Computed values

compound; case; functional; remark; core-level Ga 2p3/2 binding energy (from the vacuum level of the adsorbate-free surface, calibrated to one measured line) [eV]
bare β-Ga2O3 (010) surface; "surface Ga atom (bonded to 3 O, and to N of the adsorbate; 0.1 Å below the adsorbate-free surface's top heavy atom) beside the adsorbed product of the step NH3 → NH2* + H* (NH3 dissociates at a bond to H), 0.73 nm⁻² coverage"; HSE06 ΔSCF on r2SCAN+rVV10 geometries; "its lab check passed, but had no case like this; the surface is metastable, as it has a lower form; its calibration, in a metal, may not carry over; the product may have lower forms"; 1123.94
clean GaN(10-10) slab; "surface Ga atom (bonded to 3 N, and to N of the adsorbate; 0.1 Å below the adsorbate-free surface's top heavy atom) beside reacted NF3 (split into N2 (with N from the slab, on Ga) and 3 × F (on Ga)), 1.01 nm⁻² coverage"; r2SCAN ΔSCF on r2SCAN+rVV10 geometries; "its lab check passed, but had no case like this; its calibration, in a metal, may not carry over; other products may be lower"; 1122.75